Simulation summary

formula & case & theory & remark & result \\
\hline
amorphous InGaZnO4 of low density (5.53 g/cm³) & O atom (neighbours Ga at 1.85 Å (which has 4 O), In at 2.07 Å (4 O), In at 2.16 Å (5 O); 2.84 Å from the defect) at an O vacancy (charge +2; the missing O was bonded to 1 In, 1 Ga and 1 Zn; nearest metals Ga at 1.8 Å, Zn at 1.8 Å, In at 2.2 Å, Zn at 2.8 Å and Zn at 3.3 Å), 1 eV broadening, energy scale calibrated to ZnO's measured peak & r2SCAN with half a core hole & not checked against measurements; a learned potential made the glass & O K-edge absorption cross section at the 1st of 4 peaks 0.86 Mb; O K-edge XAS intensity at the top of peak 2 of 4 (as a cross section) 1.06 Mb; O K-edge XANES peak cross-section (peak 3 of 4) 0.65 Mb; peak absorption cross section σ_peak at the oxygen K edge (4th peak out of 4) 0.52 Mb \\
amorphous ternary oxide containing indium and zinc in a mole ratio of 1 to 1 & O atom (neighbours In at 2.11 Å (which has 5 O), In at 2.30 Å (6 O), In at 2.31 Å (6 O), Zn at 2.45 Å (5 O)), defect-free, quenched sample 2, 1 eV broadening, energy scale calibrated to ZnO's measured peak & r2SCAN with half a core hole & not checked against measurements; a learned potential made the glass & O K-edge absorption cross section at the 1st of 2 peaks 1.16 Mb; O K-edge XAS intensity at the top of peak 2 of 2 (as a cross section) 1.18 Mb \\